When an adlayer of atomic P on Al/Cu-terminated η2-CuAl(001) (axes b < c < a) (1.23 nm² cell) is calculated with r2SCAN+rVV10//rev-vdW-DF2 (remark: not checked against measurements; the surface itself rearranges; lies above a mixture of thinner and denser layers in rev-vdW-DF2; may be far too high, as forms that rebuild the surface were set aside), the average formation energy per adsorbate with respect to PH<sub>3</sub> and H<sub>2</sub> gases, 12.2 adsorbates/nm² is -0.44 eV.
When NH<sub>2</sub> adsorbed on Ir(100) (1.19 nm² cell) is calculated with r2SCAN+rVV10//rev-vdW-DF2, the average formation energy per adsorbate with respect to NH<sub>3</sub> and H<sub>2</sub> gases, 0.8 adsorbates/nm² is -1.22 eV, the average formation energy per adsorbate with respect to NH<sub>3</sub> and H<sub>2</sub> gases, 3.4 adsorbates/nm² is -1.19 eV, the average formation energy per adsorbate with respect to NH<sub>3</sub> and H<sub>2</sub> gases, 5.0 adsorbates/nm² is -1.10 eV, the average formation energy per adsorbate with respect to NH<sub>3</sub> and H<sub>2</sub> gases, 6.7 adsorbates/nm² is -1.03 eV, the average formation energy per adsorbate with respect to NH<sub>3</sub> and H<sub>2</sub> gases, 7.6 adsorbates/nm² is -0.89 eV and the average formation energy per adsorbate with respect to NH<sub>3</sub> and H<sub>2</sub> gases, 8.4 adsorbates/nm² is -0.76 eV.
We ran optB88-vdW//rev-vdW-DF2 on θ-phase CuAl<sub>2</sub>(101) slab with Al/Cu-terminated face carrying an adlayer of N atoms (1.41 nm² cell) (remark: not checked against measurements; the surface itself rearranges; may be far too high, as forms that rebuild the surface were set aside) and found that its average formation energy per adsorbed species at 10.7 per square nanometre, relative to N<sub>2</sub> in the gas phase is -1.16 eV, its average formation energy per adsorbed species at 11.4 per square nanometre, relative to N<sub>2</sub> in the gas phase is -1.13 eV and its average formation energy per adsorbed species at 12.1 per square nanometre, relative to N<sub>2</sub> in the gas phase is -1.13 eV.